a-InGaZnO4 (cooling rate 270 K/ps), Ga atom (bonded to 4 O; 3.51 Å from the defect) at interstitial H (charge -1; as H on metal; nearest metals Zn at 1.7 Å, In at 1.8 Å, Ga at 3.0 Å, Zn at 3.0 Å and Ga at 3.5 Å) by r²SCAN (remark: such values missed their lab check; a learned potential made the glass; usually not the lowest form at this charge) -> ⁷¹Ga quadrupolar coupling constant C_Q -22.2 MHz, asymmetry parameter η of the electric field gradient tensor 0.57
a-InGaZnO (In:Ga:Zn = 1:3:6), Ga atom (bonded to 4 O; 3.65 Å from the defect) at interstitial H (charge +1; as a hydroxyl; nearest metals Zn at 2.5 Å, Zn at 2.5 Å, In at 2.7 Å, Ga at 2.9 Å and Zn at 3.0 Å) by r²SCAN (remark: such values missed their lab check; a learned potential made the glass; the structure isn't a minimum in HSE06) -> ⁷¹Ga quadrupolar coupling constant C_Q 17.0 MHz, asymmetry parameter η of the electric field gradient tensor 0.23
a-InGaZnO (In:Ga:Zn = 2:2:1), Ga atom (bonded to 5 O at 1.85 to 2.04 Å) (the lower in coupling of 2 such), pristine structure from quench run 6 by HSE06 on r²SCAN geometries (remark: such values missed their lab check; a learned potential made the glass) -> ⁷¹Ga quadrupolar coupling constant C_Q -21.1 MHz
a-Ga2O3, Ga atom (bonded to 6 O at 1.89 to 2.17 Å), pristine structure from quench run 2 by r²SCAN (remark: such values missed their lab check; a learned potential made the glass) -> ⁷¹Ga quadrupolar coupling constant C_Q -11.7 MHz, asymmetry parameter η of the electric field gradient tensor 0.49
a-InGaO (In:Ga = 1:1), Ga atom (bonded to 5 O; 3.12 Å from the defect) at interstitial H (charge -1; as H on metal; nearest metals In at 1.8 Å, Ga at 2.7 Å, In at 2.8 Å, Ga at 2.9 Å and Ga at 3.1 Å) by r²SCAN (remark: such values missed their lab check; a learned potential made the glass; usually not the lowest form at this charge; the sign means little, as η is near 1) -> ⁷¹Ga quadrupolar coupling constant C_Q 13.1 MHz, asymmetry parameter η of the electric field gradient tensor 0.95
a-InGaZnO (In:Ga:Zn = 1:3:2), Ga atom (bonded to 4 O; 3.37 Å from the defect) at an O vacancy (charge +2; the missing O was bonded to 1 In, 1 Ga and 2 Zn; nearest metals In at 2.4 Å, Zn at 2.5 Å, Zn at 2.8 Å, Ga at 3.0 Å and Ga at 3.3 Å) by LAK on r²SCAN geometries (remark: such values missed their lab check; a learned potential made the glass) -> ⁷¹Ga quadrupolar coupling constant C_Q 14.7 MHz